Si0.5Ge0.5(100)-(2×1), with one F on each dimer atom, etch step (*Si)2(*SiF)GeF + HF(g) → (*Si)2GeF2 + *SiHF (HF breaking the Ge-Si dimer bond), at a site where one Ge atom starts bonded to F at 1.74, Si at 2.40, Si at 2.41, Si at 2.46 Å, 1.22 nm² cell | ωB97M-V//r2SCAN+rVV10 (remark: not checked against measurements; one random arrangement of the alloy) | ΔE_ads before reaction (negative if bound): -0.43 eV | energy of the product relative to the separated reactants: -0.89 eV
Si(110) surface with its remaining dangling bonds terminated by H, reaction H2O(g) → OH* + H* (dissociative adsorption) at two top atoms that surface each other across a trough (bare Si and bare Si), in-plane supercell area 1.25 nm² | HSE06-D3(BJ)//r2SCAN+rVV10 (remark: not checked against measurements) | adsorption energy of the reactant before it reacts (negative values mean binding): -0.18 eV | E(product) − E(separated reactants): -2.76 eV
(101) surface of α-cristobalite SiO2 with a single-silanol density of 4.9 nm⁻², etch step (*O)2SiF2 + PF3(g) → (*O)SiF3 + *OPF2 (PF3 breaking the Si-O back bond; once the site has reacted with 1 HF), A_cell = 1.63 nm² | r2SCAN+rVV10 (remark: not checked against measurements) | ΔE_ads prior to reaction (< 0 when bound): -0.31 eV | energy change on forming the product from the separated reactants: 0.29 eV | ΔE_rxn (separated reactants → product, best site found): 0.00 eV
bare beta-Si3N4(0001), etch step CF4(g) → CF2 (on 1 N) + 2 F (each on 1 Si) (CF4 breaking its C-F bond), 1.50 nm² slab cell | rev-vdW-DF2//r2SCAN+rVV10 (remark: not checked against measurements; the surface is metastable, as it has a lower form) | ΔE_ads before reaction (negative if bound): -0.23 eV | energy of the product relative to the separated reactants: -4.71 eV
amorphous HfO2 surface with an F coverage of 6.7 nm⁻², ligand transfer F* + SiHCl(CH3)2 → Cl* + SiHF(CH3)2, which hands Cl to a top Hf atom (originally bonded to 5 F and 1 O), 1.19 nm² slab cell | r2SCAN+rVV10 (remark: not checked against measurements; one patch of a glass that a learned potential made; the surface is metastable, as it has a lower form) | ΔE_ads before reaction (negative if bound): -1.02 eV | energy of the separated products relative to the separated reactants: -0.15 eV | final-state energy before desorption, relative to the separated reactants: -0.75 eV | desorption energy (E_des) of the gas-phase product: 0.61 eV
Ge(111) with a monolayer of H (one on each outermost Ge atom), etch step (*Ge)3GeH + NH3(g) → (*Ge)2GeH(NH2) + *GeH (NH3 breaking the Ge-Ge back bond), A_cell = 1.25 nm² | HSE06-D3(BJ)//r2SCAN+rVV10 (remark: not checked against measurements) | ΔE_ads prior to reaction (< 0 when bound): -0.14 eV | energy change on forming the product from the separated reactants: 1.26 eV